crystal & symmetry & case & theory & remark & result \\
\hline
monoclinic Ti$_{4}$NbO$_{5}$ & C2/m & spin-orbit: if heavy & isotropic Eliashberg theory in r2SCAN & - & isotropic Eliashberg T$_{c}$ (r2SCAN, SOC-corrected where applicable) 11.5 K \\
orthorhombic Cu$_{2}$TiO$_{3}$ & Pmmn & - & r2SCAN+U+rVV10 & - & net magnetic moment μ 0.00 Bohr magnetons per atom \\
rhombohedral TiSi$_{2}$C$_{3}$ & R3m & (10$\bar{1}$4) face & r²SCAN & may be polar & surface energy per unit area 2.29 J/m² \\
GaRuO4 & P21/c & - & r²SCAN & - & V/N 10.3 Å³/atom \\
orthorhombic SmErO$_{3}$ & Pnma & - & r2SCAN+rVV10 & - & density 8.62 g/cc; formation energy ΔE$_{cp}$ relative to the most competing phases 30 meV atom⁻¹ \\
CdZnInOF5 & Cmm2 & - & r2SCAN+rVV10 & - & conduction-band density of states effective mass 0.38 m₀; hole DOS mass 4.65 m₀; minimum energy separation to the next conduction band for states near the CBM 2.14 eV; effective electron mass m$_{n}$* in the direction of lowest mass 0.34 m₀; electron effective mass in the heaviest direction 0.43 m₀; energy separation between the CBM and the opposite-spin conduction band edge 0.00 eV \\
hexagonal Ti$_{3}$Ru$_{3}$P$_{2}$S & P$\bar{6}$ & - & r2SCAN+rVV10 & - & bulk modulus B$_{0}$ 234 GPa \\
orthorhombic KCdGaAs$_{2}$ & Pnma & (011) face & r2SCAN+rVV10 & - & surface energy per unit area 0.52 J/m² \\
NaBi & P4/mmm & - & r2SCAN+rVV10, from the Fermi surface & - & average plasma frequency ω$_{p}$ 7.76 eV \\
rhombohedral BaCaPCl & R3m & - & r2SCAN+rVV10 & - & V/N 29.8 Å³/atom \\
tetragonal Na$_{5}$Ca$_{4}$V$_{4}$O$_{16}$F & I$\bar{4}$ & - & HSE & - & calculated band gap 5.49 eV \\
orthorhombic silver tricyanomethanide & Ima2 & (110) face & r2SCAN+rVV10 & - & surface energy per unit area 0.26 J/m² \\
orthorhombic TlCu$_{2}$SbS$_{4}$ & C222 & - & r²SCAN & without scattering by electrons & r2SCAN phonon thermal conductivity in the a direction at room temperature from Boltzmann transport theory 0.97 W/m-K; κ$_{ph}$(300 K) parallel to b from the Peierls–Boltzmann equation at the r²SCAN level 0.22 W/m-K; c-axis phonon thermal conductivity κ$_{ph}$ at room temperature (Boltzmann transport equation, r²SCAN meta-GGA) 0.91 W/m-K; average lattice thermal conductivity κ$_{L}$ at room temperature without isotope scattering (Boltzmann transport equation, r2SCAN) 0.70 W/m-K; lattice thermal conductivity along the most conductive direction at room temperature (BTE, r2SCAN) 0.97 W/m-K \\
rhombohedral Na$_{2}$NiBeGa$_{4}$As$_{3}$ & R3m & spin-orbit: if heavy & phonons alone in r2SCAN, at 300 K & - & phonon-limited electrical resistivity at room temperature (r2SCAN, including any spin-orbit correction) 28.23 μΩ-cm; conduction-electron mean free path at room temperature calculated with r2SCAN plus any correction for spin-orbit interaction 20.1 nm \\
hexagonal CoRhAl$_{6}$ & P$\bar{6}$m2 & - & r²SCAN & - & calculated band gap 0.00 eV \\
orthorhombic MgSb$_{2}$O & Pmna & - & r2SCAN, from the optical spectrum & - & Drude plasma frequency 1.70 eV \\